Relaxed structures from a DFT study of these cases:
- a 2-atom Mg cluster on monolayer 1T-PtSe2
- a single Mg adatom on monolayer 1T-PtSe2
- a 3-atom Mg cluster on monolayer 1T-PtSe2
- a 4-atom Mg cluster on monolayer 1T-PtSe2
- a 5-atom Mg cluster on monolayer 1T-PtSe2
- a 6-atom Mg cluster on monolayer 1T-PtSe2

They can include metastable forms and reference structures, such as a clean host or a free molecule. Learned potentials proposed many of the starting structures, and made any amorphous part.

A slab (MgPt16Se32), relaxed in r2SCAN+rVV10:
49
Lattice="14.7368 0 0 7.3684 12.7624 0 0 0 21.2" pbc="T T F"
Se 14.716 8.612 1.89
Se 12.974 11.629 1.89
Se 16.548 11.681 1.908
Se 7.369 2.139 1.971
Se 3.635 2.158 2.027
Se 11.098 2.152 2.034
Se 5.53 5.32 1.994
Se 9.208 5.318 1.999
Se 12.891 5.266 2.033
Se 16.581 5.26 2.027
Se 7.367 8.506 1.999
Se 11.04 8.501 1.99
Se 18.431 8.503 1.971
Se 9.164 11.721 2.033
Se 20.307 11.725 2.034
Se 14.74 2.129 2.111
Pt 5.527 3.19 3.314
Pt 9.209 3.189 3.32
Pt 3.684 6.382 3.314
Pt 7.369 6.381 3.325
Pt 11.051 6.38 3.326
Pt 14.738 6.417 3.259
Pt 9.209 9.571 3.326
Pt 12.893 9.571 3.292
Pt 16.571 9.58 3.261
Pt 20.261 9.571 3.32
Pt 11.084 12.746 3.259
Pt 18.395 12.748 3.289
Pt 14.74 12.752 3.261
Pt 1.847 3.193 3.431
Pt 12.893 3.194 3.427
Pt 7.37 12.759 3.427
Se 5.539 1.034 4.592
Se 9.19 1.042 4.613
Se 7.368 4.246 4.64
Se 5.519 7.449 4.64
Se 9.215 7.447 4.649
Se 12.91 7.461 4.617
Se 16.559 7.471 4.591
Se 11.074 10.641 4.617
Se 14.741 10.638 4.595
Se 18.392 10.628 4.613
Se 3.72 4.275 4.678
Se 11.02 4.268 4.684
Se 7.365 10.6 4.684
Se 1.882 1.043 4.788
Se 12.849 1.037 4.776
Se 14.739 4.299 4.788
Mg 14.734 2.126 6.189

A slab (MgPt16Se32), relaxed in r2SCAN+rVV10:
49
Lattice="14.7368 0 0 7.3684 12.7624 0 0 0 21.2" pbc="T T F"
Se 9.216 5.321 1.934
Se 3.672 2.12 2.003
Se 7.354 2.14 1.958
Se 11.058 2.131 1.961
Se 14.744 2.121 2.001
Se 5.531 5.298 1.958
Se 12.904 5.318 1.969
Se 16.577 5.334 2.029
Se 7.375 8.511 1.961
Se 11.057 8.517 1.969
Se 14.743 8.512 2.042
Se 18.416 8.513 2.038
Se 9.209 11.709 2.001
Se 12.908 11.689 2.029
Se 16.58 11.692 2.038
Se 20.246 11.689 2.029
Pt -0.002 -0.001 3.335
Pt 7.378 0.033 3.336
Pt 11.041 0.034 3.342
Pt 5.524 3.189 3.306
Pt 9.209 3.188 3.278
Pt 12.893 3.193 3.301
Pt 16.577 3.191 3.336
Pt 3.717 6.373 3.335
Pt 7.365 6.382 3.278
Pt 11.056 6.383 3.283
Pt 5.55 9.545 3.342
Pt 9.212 9.569 3.301
Pt 11.052 12.761 3.336
Pt 14.708 6.377 3.352
Pt 12.876 9.549 3.352
Pt 16.582 9.574 3.362
Se 12.893 1.087 4.649
Se 7.379 4.261 4.605
Se 11.041 4.259 4.604
Se 9.208 7.432 4.604
Se 7.388 10.623 4.649
Se 1.841 1.063 4.657
Se 5.524 1.085 4.652
Se 9.205 1.11 4.652
Se 3.702 4.241 4.652
Se 14.718 4.242 4.654
Se 5.564 7.417 4.652
Se 12.855 7.422 4.669
Se 16.582 7.414 4.722
Se 11.033 10.625 4.654
Se 18.446 10.65 4.735
Se 14.712 10.653 4.722
Mg 16.565 9.564 6.31

A slab (MgPt16Se32), relaxed in r2SCAN+rVV10:
49
Lattice="14.7368 0 0 7.3684 12.7624 0 0 0 21.2" pbc="T T F"
Se 14.738 8.554 1.884
Se 12.935 11.677 1.884
Se 16.54 11.677 1.884
Se 3.633 2.157 2.041
Se 7.369 2.15 1.969
Se 11.102 2.158 2.04
Se 5.527 5.318 2
Se 9.209 5.317 1.999
Se 12.894 5.259 2.04
Se 16.58 5.259 2.041
Se 7.367 8.507 1.999
Se 11.034 8.498 1.968
Se 18.442 8.497 1.969
Se 9.16 11.728 2.04
Se 20.314 11.726 2.04
Se 14.737 2.127 2.125
Pt 12.901 9.575 3.245
Pt 16.574 9.575 3.244
Pt 14.737 12.757 3.244
Pt 5.528 3.191 3.322
Pt 9.209 3.191 3.323
Pt 3.685 6.382 3.322
Pt 7.369 6.381 3.325
Pt 11.051 6.382 3.32
Pt 14.737 6.412 3.277
Pt 5.526 9.57 3.324
Pt 9.211 9.57 3.321
Pt 11.079 12.748 3.277
Pt 18.395 12.747 3.277
Pt 1.846 3.193 3.444
Pt 12.89 3.193 3.443
Pt 7.368 12.757 3.443
Se 5.55 1.036 4.604
Se 9.187 1.036 4.604
Se 7.368 4.248 4.644
Se 5.521 7.447 4.644
Se 9.217 7.448 4.643
Se 12.906 7.478 4.602
Se 16.567 7.479 4.604
Se 11.087 10.629 4.602
Se 14.738 10.636 4.561
Se 18.385 10.629 4.604
Se 3.721 4.276 4.69
Se 11.016 4.276 4.689
Se 7.369 10.593 4.689
Se 1.888 1.036 4.793
Se 12.847 1.036 4.792
Se 14.735 4.308 4.793
Mg 14.737 2.127 6.2

A slab (MgPt16Se32), relaxed in r2SCAN+rVV10:
49
Lattice="14.7368 0 0 7.3684 12.7624 0 0 0 21.2" pbc="T T F"
Se 3.684 2.174 1.886
Se 5.486 5.295 1.886
Se 16.619 5.294 1.886
Se 7.388 2.116 1.969
Se 11.052 2.124 2
Se 14.719 2.116 1.968
Se 9.261 5.346 2.04
Se 12.844 5.346 2.039
Se 7.418 8.538 2.04
Se 14.687 8.538 2.04
Se 18.421 8.53 1.969
Se 9.21 11.641 2.039
Se 12.895 11.641 2.04
Se 16.581 11.7 2
Se 20.26 11.7 2
Se 11.052 8.508 2.124
Pt 1.847 3.194 3.247
Pt 5.521 3.194 3.246
Pt 3.684 6.375 3.246
Pt 3.684 0.03 3.278
Pt 7.369 0.001 3.321
Pt 11.053 0 3.327
Pt 14.736 0.001 3.321
Pt 9.21 3.189 3.322
Pt 12.895 3.189 3.32
Pt 7.342 6.366 3.278
Pt 14.763 6.366 3.278
Pt 16.58 9.572 3.321
Pt 20.261 9.572 3.322
Pt 11.053 6.376 3.442
Pt 9.206 9.574 3.442
Pt 12.899 9.574 3.442
Se 1.854 1.097 4.604
Se 5.515 1.097 4.604
Se 9.204 1.067 4.644
Se 12.902 1.068 4.644
Se 7.334 4.247 4.604
Se 14.771 4.247 4.604
Se 3.685 4.254 4.563
Se 5.503 7.418 4.604
Se 16.602 7.418 4.604
Se 18.421 10.628 4.644
Se 11.053 4.211 4.688
Se 7.332 10.657 4.688
Se 14.774 10.657 4.688
Se 9.164 7.418 4.791
Se 12.941 7.418 4.79
Se 11.052 10.689 4.79
Mg 11.052 8.508 6.213

A slab (MgPt16Se32), relaxed in PBEsol:
49
Lattice="14.8016 0 0 7.4008 12.8186 0 0 0 21.2933" pbc="T T F"
Se 3.7 2.183 1.938
Se 5.51 5.318 1.938
Se 16.692 5.318 1.938
Se 7.419 2.126 2.017
Se 11.102 2.134 2.044
Se 14.783 2.126 2.018
Se 18.502 8.567 2.017
Se 16.654 11.751 2.044
Se 20.35 11.752 2.044
Se 9.3 5.368 2.081
Se 12.902 5.367 2.082
Se 7.448 8.575 2.081
Se 14.754 8.575 2.082
Se 9.249 11.695 2.081
Se 12.953 11.695 2.082
Se 11.101 8.546 2.161
Pt -0.001 0 3.337
Pt 3.7 0.028 3.294
Pt 7.402 0 3.337
Pt 11.101 0 3.342
Pt 1.855 3.207 3.268
Pt 5.546 3.207 3.268
Pt 9.251 3.203 3.336
Pt 12.951 3.204 3.337
Pt 3.7 6.404 3.268
Pt 7.376 6.395 3.293
Pt 14.826 6.395 3.293
Pt 5.55 9.615 3.336
Pt 16.653 9.615 3.337
Pt 11.101 6.407 3.454
Pt 9.249 9.615 3.454
Pt 12.954 9.615 3.454
Se 1.862 1.098 4.592
Se 5.54 1.098 4.592
Se 9.245 1.072 4.63
Se 12.957 1.071 4.63
Se 3.7 4.273 4.555
Se 7.37 4.268 4.591
Se 14.833 4.268 4.592
Se 5.53 7.453 4.591
Se 16.672 7.453 4.592
Se 18.503 10.675 4.629
Se 11.101 4.233 4.672
Se 7.366 10.702 4.672
Se 14.836 10.702 4.672
Se 9.201 7.449 4.756
Se 13.001 7.449 4.756
Se 11.101 10.74 4.756
Mg 11.101 8.546 6.209

A slab (MgPt16Se32), relaxed in rev-vdW-DF2:
49
Lattice="14.8747 0 0 7.4374 12.8819 0 0 0 21.3984" pbc="T T F"
Se 3.719 2.19 1.922
Se 5.541 5.346 1.922
Se 16.772 5.346 1.922
Se 7.455 2.136 2.002
Se 11.156 2.144 2.03
Se 14.856 2.136 2.002
Se 18.593 8.609 2.002
Se 16.736 11.81 2.03
Se 20.451 11.81 2.03
Se 9.344 5.394 2.066
Se 12.968 5.394 2.066
Se 7.484 8.616 2.066
Se 11.156 8.588 2.145
Se 14.828 8.616 2.066
Se 9.296 11.754 2.066
Se 13.017 11.754 2.066
Pt 3.719 0.027 3.313
Pt 1.865 3.223 3.282
Pt 5.573 3.223 3.282
Pt 3.719 6.435 3.282
Pt 7.414 6.428 3.313
Pt 14.898 6.428 3.313
Pt -0.001 0.001 3.353
Pt 7.438 0.001 3.354
Pt 11.156 0 3.359
Pt 9.297 3.219 3.353
Pt 13.015 3.219 3.353
Pt 5.577 9.662 3.353
Pt 16.735 9.662 3.353
Pt 11.156 6.438 3.467
Pt 9.294 9.663 3.467
Pt 13.018 9.663 3.467
Se 1.871 1.104 4.64
Se 5.567 1.104 4.64
Se 3.719 4.294 4.602
Se 7.405 4.289 4.64
Se 14.907 4.289 4.639
Se 5.557 7.489 4.64
Se 16.755 7.489 4.64
Se 9.291 1.077 4.678
Se 13.021 1.077 4.678
Se 11.156 4.255 4.719
Se 18.593 10.728 4.678
Se 7.404 10.754 4.719
Se 14.908 10.754 4.719
Se 9.253 7.489 4.806
Se 13.059 7.489 4.806
Se 11.156 10.785 4.806
Mg 11.156 8.588 6.329

A slab (Mg2Pt16Se32), relaxed in r2SCAN+rVV10:
50
Lattice="14.7368 0 0 7.3684 12.7624 0 0 0 21.2" pbc="T T F"
Se 3.784 2.087 1.945
Se 7.411 2.107 1.91
Se 11.022 2.126 1.929
Se 12.872 11.763 1.941
Se 16.567 11.755 1.903
Se 14.748 2.135 1.989
Se 5.495 5.331 2.017
Se 9.232 5.341 2.007
Se 14.731 8.434 2.05
Se 7.375 8.51 1.995
Se 11.061 8.492 2.029
Se 18.42 8.459 2.013
Se 9.22 11.688 1.994
Se 20.263 11.681 1.961
Se 12.937 5.35 2.083
Se 16.519 5.349 2.09
Pt 3.686 0.008 3.319
Pt 7.37 0.012 3.267
Pt 11.045 0.007 3.261
Pt 1.828 3.167 3.311
Pt 5.59 3.168 3.284
Pt 9.21 3.191 3.294
Pt 12.888 3.17 3.31
Pt 7.366 6.384 3.323
Pt 5.525 9.568 3.312
Pt 9.215 9.571 3.334
Pt 12.904 9.607 3.303
Pt 16.582 9.594 3.277
Pt 7.364 12.751 3.296
Pt 11.045 6.369 3.377
Pt 18.411 6.378 3.387
Pt 14.724 6.393 3.481
Se 12.878 1.04 4.608
Se 1.837 1.05 4.627
Se 5.558 1.058 4.623
Se 9.211 1.061 4.599
Se 7.385 4.248 4.636
Se 7.361 10.639 4.637
Se 11.06 10.657 4.646
Se 14.748 10.677 4.601
Se 18.408 10.66 4.596
Se 3.67 4.206 4.699
Se 11.053 4.214 4.668
Se 9.191 7.443 4.667
Se 5.541 7.45 4.663
Se 14.678 4.203 4.82
Se 12.828 7.483 4.77
Se 16.602 7.497 4.777
Mg 16.661 5.316 6.324
Mg 13.75 5.881 6.662

A slab (Mg2Pt16Se32), relaxed in r2SCAN+rVV10:
50
Lattice="14.7368 0 0 7.3684 12.7624 0 0 0 21.2" pbc="T T F"
Se 11.036 2.117 1.939
Se 18.392 8.582 1.914
Se 16.616 11.67 1.905
Se 20.255 11.689 1.922
Se 7.406 2.046 1.955
Se 5.53 5.304 1.968
Se 9.225 5.311 1.971
Se 12.916 5.317 2.022
Se 7.381 8.52 1.957
Se 11.056 8.508 2.003
Se 14.718 8.493 2.021
Se 9.25 11.726 2.027
Se 12.873 11.71 2.042
Se 3.632 2.158 2.098
Se 14.794 2.163 2.06
Se 16.57 5.27 2.068
Pt 5.533 3.224 3.319
Pt 9.208 3.171 3.286
Pt 12.87 3.167 3.318
Pt 3.704 6.395 3.283
Pt 7.379 6.388 3.279
Pt 11.053 6.375 3.32
Pt 9.209 9.574 3.315
Pt 12.886 9.572 3.347
Pt 16.565 9.58 3.308
Pt 20.255 9.579 3.264
Pt 14.785 12.708 3.302
Pt 22.089 12.75 3.306
Pt 18.424 12.75 3.255
Pt 3.681 0.011 3.4
Pt 14.745 6.396 3.369
Pt 16.564 3.203 3.475
Se 9.236 1.036 4.601
Se 12.861 1.031 4.618
Se 11.028 4.237 4.629
Se 7.388 4.261 4.601
Se 9.204 7.443 4.627
Se 5.533 7.465 4.585
Se 7.344 10.623 4.617
Se 18.421 10.64 4.597
Se 5.545 1.106 4.731
Se 14.663 4.296 4.75
Se 12.881 7.449 4.669
Se 16.623 7.449 4.663
Se 11.042 10.621 4.677
Se 14.749 10.62 4.662
Se 1.803 1.027 4.779
Se 3.71 4.329 4.807
Mg 3.711 2.083 6.333
Mg 16.514 4.329 6.65

A slab (Mg2Pt16Se32), relaxed in r2SCAN+rVV10:
50
Lattice="14.7368 0 0 7.3684 12.7624 0 0 0 21.2" pbc="T T F"
Se 9.214 11.701 1.947
Se 3.683 2.135 1.97
Se 7.368 2.127 2.031
Se 11.054 2.128 2.027
Se 14.748 2.129 1.963
Se 5.536 5.31 2.026
Se 9.212 5.319 2.027
Se 12.882 5.31 2.026
Se 16.578 5.327 2.003
Se 7.353 8.524 1.964
Se 11.06 8.518 1.963
Se 14.744 8.503 2.003
Se 18.411 8.502 2.007
Se 12.901 11.694 1.97
Se 16.577 11.711 2.027
Se 20.269 11.678 1.964
Pt 3.688 0.002 3.286
Pt 14.731 0.003 3.285
Pt 1.843 3.189 3.307
Pt 5.506 3.167 3.347
Pt 9.214 3.193 3.343
Pt 12.921 3.163 3.338
Pt 3.683 6.38 3.339
Pt 7.377 6.415 3.333
Pt 11.041 6.418 3.338
Pt 14.735 6.38 3.336
Pt 5.524 9.571 3.314
Pt 9.21 9.566 3.286
Pt 12.894 9.574 3.307
Pt 16.578 9.572 3.339
Pt 14.706 12.757 3.347
Pt 18.455 12.753 3.334
Se 1.841 1.051 4.609
Se 7.38 10.642 4.612
Se 11.041 10.641 4.609
Se 5.491 1.044 4.669
Se 9.212 1.043 4.705
Se 12.924 1.04 4.658
Se 3.668 4.245 4.656
Se 14.753 4.243 4.651
Se 7.351 4.266 4.705
Se 11.074 4.266 4.715
Se 16.578 7.444 4.662
Se 5.524 7.463 4.657
Se 9.205 7.482 4.658
Se 12.893 7.465 4.651
Se 14.72 10.626 4.656
Se 18.436 10.624 4.657
Mg 9.206 3.188 6.314
Mg 9.232 3.227 9.368

A slab (Mg2Pt16Se32), relaxed in r2SCAN+rVV10:
50
Lattice="14.7368 0 0 7.3684 12.7624 0 0 0 21.2" pbc="T T F"
Se 18.426 8.504 1.948
Se 3.686 2.124 2.017
Se 7.361 2.119 2.016
Se 11.052 2.138 2
Se 14.743 2.121 2.017
Se 5.529 5.333 1.963
Se 9.219 5.314 2.003
Se 12.883 5.313 2.007
Se 16.567 5.339 1.963
Se 7.37 8.502 1.969
Se 11.053 8.524 2.033
Se 14.746 8.486 1.963
Se 9.211 11.695 2.029
Se 12.895 11.696 2.027
Se 16.582 11.703 1.968
Se 20.266 11.705 1.973
Pt 3.687 0.003 3.344
Pt 5.518 3.223 3.33
Pt 9.21 3.19 3.334
Pt 12.894 3.189 3.337
Pt 16.586 3.221 3.328
Pt 3.683 6.381 3.292
Pt 7.366 6.384 3.307
Pt 11.051 6.383 3.343
Pt 14.735 6.381 3.313
Pt 5.529 9.573 3.292
Pt 12.932 9.561 3.341
Pt 16.576 9.572 3.288
Pt 14.76 12.738 3.338
Pt 22.086 12.741 3.343
Pt 18.422 12.76 3.304
Pt 9.177 9.566 3.351
Se 7.365 4.272 4.649
Se 5.517 7.449 4.619
Se 16.587 7.45 4.62
Se 18.419 10.625 4.615
Se 1.818 1.072 4.697
Se 5.553 1.074 4.704
Se 9.228 1.054 4.651
Se 12.878 1.053 4.654
Se 3.68 4.287 4.652
Se 11.052 4.252 4.663
Se 14.737 4.271 4.654
Se 9.191 7.434 4.66
Se 12.912 7.431 4.662
Se 7.333 10.62 4.672
Se 11.053 10.619 4.714
Se 14.77 10.616 4.662
Mg 11.048 12.761 6.321
Mg 3.676 1.452 9.008

A slab (Mg2Pt16Se32), relaxed in r2SCAN+rVV10:
50
Lattice="14.7368 0 0 7.3684 12.7624 0 0 0 21.2" pbc="T T F"
Se 3.703 2.118 1.935
Se 7.374 2.144 1.917
Se 5.544 5.312 1.916
Se 9.188 5.29 1.922
Se 11.085 2.126 2.007
Se 14.725 2.149 2.031
Se 7.353 8.522 1.96
Se 11.062 8.514 1.984
Se 18.382 8.53 2.022
Se 9.205 11.714 1.974
Se 12.939 11.749 1.959
Se 16.578 11.666 2.03
Se 20.264 11.704 2
Se 12.942 5.334 2.076
Se 16.516 5.346 2.059
Se 14.734 8.446 2.097
Pt 0.004 0.004 3.325
Pt 3.7 0.006 3.283
Pt 7.383 0.05 3.299
Pt 1.872 3.182 3.319
Pt 5.537 3.196 3.253
Pt 9.21 3.186 3.285
Pt 3.701 6.374 3.297
Pt 7.369 6.377 3.26
Pt 11.032 6.388 3.302
Pt 9.199 9.579 3.289
Pt 12.865 9.561 3.328
Pt 20.261 9.573 3.317
Pt 18.423 12.759 3.333
Pt 12.878 3.191 3.377
Pt 16.573 9.564 3.395
Pt 14.74 6.362 3.479
Se 1.871 1.052 4.631
Se 5.531 1.093 4.604
Se 9.216 1.085 4.646
Se 3.731 4.245 4.614
Se 7.366 4.256 4.587
Se 5.548 7.428 4.613
Se 9.184 7.446 4.603
Se 7.371 10.631 4.632
Se 11.036 10.651 4.615
Se 12.891 1.048 4.668
Se 11.014 4.28 4.661
Se 14.693 10.629 4.721
Se 18.436 10.642 4.672
Se 14.732 4.181 4.764
Se 12.823 7.414 4.799
Se 16.636 7.441 4.769
Mg 14.777 8.535 6.395
Mg 13.761 5.761 6.734

A slab (Mg2Pt16Se32, net moment 1 μB), relaxed in r2SCAN+rVV10:
50
Lattice="14.7368 0 0 7.3684 12.7624 0 0 0 21.2" pbc="T T F"
Se 9.211 11.699 1.947
Se 3.671 2.124 1.978
Se 7.377 2.132 2.014
Se 11.044 2.132 2.014
Se 14.75 2.124 1.978
Se 5.536 5.312 2.015
Se 9.21 5.307 2.013
Se 12.885 5.312 2.016
Se 16.578 5.324 2.003
Se 7.364 8.522 1.978
Se 11.057 8.522 1.978
Se 14.742 8.505 2.003
Se 18.416 8.505 2.003
Se 12.885 11.689 1.978
Se 16.579 11.71 2.016
Se 20.273 11.688 1.978
Pt 1.842 3.189 3.315
Pt 5.51 3.172 3.332
Pt 9.211 3.191 3.34
Pt 12.911 3.172 3.332
Pt 3.684 6.381 3.332
Pt 7.376 6.404 3.332
Pt 11.045 6.404 3.332
Pt 14.736 6.381 3.333
Pt 5.528 9.573 3.315
Pt 9.21 9.578 3.3
Pt 12.893 9.573 3.315
Pt 16.579 9.572 3.332
Pt 7.374 12.759 3.3
Pt 11.047 12.759 3.3
Pt 14.713 12.757 3.332
Pt 18.445 12.757 3.332
Se 1.842 1.054 4.628
Se 7.377 10.64 4.629
Se 11.045 10.64 4.628
Se 9.21 1.048 4.707
Se 5.506 1.052 4.656
Se 12.915 1.052 4.656
Se 3.67 4.247 4.651
Se 14.75 4.247 4.652
Se 7.355 4.261 4.707
Se 11.066 4.262 4.707
Se 16.579 7.445 4.658
Se 5.525 7.46 4.651
Se 9.21 7.468 4.656
Se 12.895 7.46 4.651
Se 14.724 10.627 4.652
Se 18.433 10.627 4.652
Mg 9.209 3.19 6.293
Mg 9.216 3.205 9.294

A slab (Mg2Pt16Se32, net moment 1 μB), relaxed in r2SCAN+rVV10:
50
Lattice="14.7368 0 0 7.3684 12.7624 0 0 0 21.2" pbc="T T F"
Se 18.421 8.504 1.949
Se 3.684 2.114 2.006
Se 7.362 2.121 2.009
Se 11.052 2.133 2
Se 14.744 2.121 2.009
Se 5.53 5.337 1.977
Se 9.216 5.317 2.005
Se 12.89 5.318 2.005
Se 16.575 5.337 1.977
Se 7.359 8.496 1.98
Se 11.053 8.522 2.026
Se 14.747 8.496 1.98
Se 9.22 11.7 2.015
Se 12.885 11.7 2.015
Se 16.591 11.696 1.978
Se 20.251 11.696 1.978
Pt 3.684 0.003 3.338
Pt 5.52 3.211 3.324
Pt 9.21 3.19 3.33
Pt 12.895 3.19 3.329
Pt 16.585 3.211 3.324
Pt 7.367 6.383 3.319
Pt 11.053 6.382 3.336
Pt 14.739 6.383 3.319
Pt 18.421 6.389 3.303
Pt 9.185 9.567 3.339
Pt 12.921 9.566 3.34
Pt 16.584 9.569 3.301
Pt 20.257 9.568 3.301
Pt 14.753 12.745 3.329
Pt 22.089 12.745 3.329
Pt 18.421 12.76 3.314
Se 9.223 1.057 4.649
Se 12.882 1.058 4.649
Se 7.367 4.265 4.649
Se 14.738 4.265 4.648
Se 5.518 7.45 4.632
Se 16.587 7.45 4.632
Se 18.421 10.626 4.629
Se 1.822 1.069 4.698
Se 5.546 1.07 4.698
Se 3.684 4.272 4.652
Se 11.053 4.252 4.658
Se 9.198 7.435 4.657
Se 12.907 7.435 4.657
Se 7.346 10.627 4.658
Se 11.052 10.629 4.719
Se 14.76 10.627 4.658
Mg 3.683 0.002 6.296
Mg 3.676 1.559 8.858

A slab (Mg2Pt16Se32), relaxed in PBEsol:
50
Lattice="14.8016 0 0 7.4008 12.8186 0 0 0 21.2933" pbc="T T F"
Se 3.722 2.127 1.978
Se 7.413 2.154 1.969
Se 5.568 5.334 1.961
Se 9.228 5.311 1.968
Se 7.382 8.559 2.003
Se 11.11 8.553 2.021
Se 9.245 11.766 2.014
Se 12.996 11.796 2.007
Se 20.349 11.754 2.044
Se 11.13 2.134 2.056
Se 14.789 2.158 2.07
Se 13.002 5.358 2.119
Se 16.585 5.372 2.107
Se 14.803 8.484 2.145
Se 18.46 8.567 2.071
Se 16.651 11.713 2.085
Pt 0.003 0.004 3.336
Pt 3.715 0.006 3.294
Pt 7.415 0.045 3.321
Pt 1.878 3.195 3.33
Pt 5.563 3.208 3.27
Pt 9.253 3.202 3.309
Pt 3.716 6.402 3.313
Pt 7.4 6.405 3.275
Pt 11.081 6.415 3.308
Pt 9.239 9.621 3.298
Pt 12.925 9.607 3.34
Pt 20.348 9.614 3.332
Pt 12.938 3.206 3.391
Pt 16.644 9.602 3.423
Pt 18.505 12.814 3.352
Pt 14.801 6.394 3.505
Se 1.878 1.057 4.612
Se 5.554 1.096 4.59
Se 9.258 1.089 4.638
Se 3.746 4.261 4.597
Se 7.399 4.276 4.575
Se 11.072 4.305 4.649
Se 5.57 7.46 4.598
Se 9.226 7.479 4.581
Se 7.405 10.678 4.613
Se 11.083 10.698 4.595
Se 12.951 1.053 4.652
Se 14.804 4.195 4.739
Se 14.755 10.682 4.701
Se 18.519 10.687 4.663
Se 12.866 7.466 4.755
Se 16.713 7.464 4.758
Mg 14.836 8.568 6.39
Mg 13.793 5.783 6.703

A slab (Mg2Pt16Se32), relaxed in rev-vdW-DF2:
50
Lattice="14.8747 0 0 7.4374 12.8819 0 0 0 21.3984" pbc="T T F"
Se 7.445 2.168 1.949
Se 5.597 5.361 1.948
Se 3.739 2.135 1.967
Se 11.185 2.143 2.037
Se 9.274 5.342 1.955
Se 7.422 8.602 1.993
Se 11.166 8.594 2.014
Se 9.291 11.822 2.006
Se 20.453 11.813 2.03
Se 13.058 11.852 1.995
Se 14.863 2.167 2.059
Se 13.061 5.382 2.1
Se 16.672 5.396 2.086
Se 14.873 8.532 2.12
Se 18.556 8.609 2.051
Se 16.733 11.775 2.063
Pt 3.733 0.006 3.317
Pt 7.451 0.046 3.332
Pt 1.887 3.212 3.349
Pt 5.588 3.224 3.287
Pt 9.296 3.216 3.319
Pt 3.734 6.434 3.329
Pt 7.437 6.437 3.294
Pt 11.137 6.445 3.332
Pt 9.286 9.668 3.323
Pt 0.003 0.004 3.358
Pt 13.001 3.222 3.405
Pt 12.99 9.652 3.361
Pt 16.729 9.652 3.427
Pt 20.45 9.662 3.35
Pt 18.596 12.878 3.366
Pt 14.874 6.427 3.503
Se 5.584 1.101 4.638
Se 3.762 4.284 4.646
Se 7.435 4.295 4.622
Se 5.596 7.498 4.647
Se 9.273 7.514 4.636
Se 1.887 1.064 4.665
Se 9.302 1.093 4.681
Se 13.013 1.06 4.701
Se 11.12 4.318 4.694
Se 7.441 10.731 4.667
Se 11.141 10.75 4.65
Se 18.608 10.741 4.706
Se 14.872 4.229 4.785
Se 12.943 7.495 4.807
Se 16.785 7.508 4.794
Se 14.835 10.726 4.751
Mg 14.916 8.604 6.496
Mg 13.833 5.785 6.827

A slab (Mg2Pt16Se32, net moment 1 μB), relaxed in PBEsol:
50
Lattice="14.8016 0 0 7.4008 12.8186 0 0 0 21.2933" pbc="T T F"
Se 3.687 2.135 2.026
Se 14.815 2.134 2.026
Se 16.652 5.347 2.045
Se 14.807 8.543 2.046
Se 18.497 8.543 2.045
Se 7.396 8.559 2.026
Se 11.106 8.558 2.026
Se 12.943 11.739 2.026
Se 20.361 11.74 2.026
Se 9.251 11.75 1.981
Se 7.407 2.14 2.058
Se 11.095 2.14 2.058
Se 5.561 5.335 2.063
Se 9.251 5.333 2.058
Se 12.94 5.335 2.063
Se 16.652 11.762 2.063
Pt 1.85 3.204 3.332
Pt 3.699 6.41 3.347
Pt 14.802 6.41 3.346
Pt 5.551 9.614 3.331
Pt 9.251 9.625 3.311
Pt 12.95 9.614 3.331
Pt 16.652 9.613 3.347
Pt 7.411 12.813 3.312
Pt 11.091 12.813 3.311
Pt 5.536 3.188 3.352
Pt 9.251 3.205 3.352
Pt 12.966 3.188 3.352
Pt 7.408 6.431 3.351
Pt 11.094 6.431 3.352
Pt 14.78 12.814 3.352
Pt 18.524 12.814 3.352
Se 1.85 1.058 4.613
Se 5.526 1.054 4.636
Se 12.976 1.054 4.636
Se 3.687 4.268 4.637
Se 14.815 4.268 4.636
Se 5.548 7.492 4.636
Se 9.251 7.506 4.636
Se 12.954 7.492 4.636
Se 16.651 7.477 4.643
Se 7.409 10.687 4.613
Se 11.093 10.687 4.613
Se 14.79 10.673 4.636
Se 18.514 10.673 4.636
Se 9.251 1.057 4.686
Se 7.391 4.278 4.686
Se 11.111 4.278 4.686
Mg 9.25 3.204 6.285
Mg 9.256 3.217 9.295

A slab (Mg2Pt16Se32, net moment 1 μB), relaxed in rev-vdW-DF2:
50
Lattice="14.8747 0 0 7.4374 12.8819 0 0 0 21.3984" pbc="T T F"
Se 3.705 2.144 2.007
Se 14.888 2.144 2.007
Se 7.446 2.152 2.043
Se 11.147 2.152 2.043
Se 5.588 5.362 2.045
Se 9.297 5.357 2.043
Se 13.006 5.362 2.046
Se 16.734 5.374 2.033
Se 7.433 8.602 2.007
Se 11.161 8.601 2.007
Se 14.88 8.584 2.033
Se 18.588 8.585 2.033
Se 9.297 11.808 1.976
Se 13.006 11.798 2.007
Se 16.734 11.82 2.046
Se 20.463 11.797 2.007
Pt 1.859 3.219 3.346
Pt 5.58 9.662 3.346
Pt 9.297 9.668 3.331
Pt 13.014 9.662 3.346
Pt 7.443 12.879 3.331
Pt 11.15 12.879 3.331
Pt 5.561 3.202 3.363
Pt 9.297 3.221 3.371
Pt 13.032 3.202 3.364
Pt 3.719 6.441 3.363
Pt 14.874 6.441 3.364
Pt 7.445 6.464 3.363
Pt 11.148 6.464 3.363
Pt 16.734 9.662 3.364
Pt 14.851 12.877 3.364
Pt 18.618 12.877 3.364
Se 1.859 1.064 4.661
Se 5.558 1.062 4.688
Se 9.296 1.058 4.74
Se 13.036 1.062 4.688
Se 3.705 4.287 4.684
Se 7.424 4.301 4.74
Se 11.169 4.302 4.74
Se 14.888 4.287 4.684
Se 5.577 7.529 4.684
Se 9.296 7.538 4.688
Se 13.016 7.53 4.684
Se 16.734 7.514 4.69
Se 7.446 10.74 4.661
Se 11.148 10.739 4.661
Se 14.862 10.726 4.684
Se 18.606 10.726 4.684
Mg 9.295 3.22 6.341
Mg 9.302 3.235 9.369
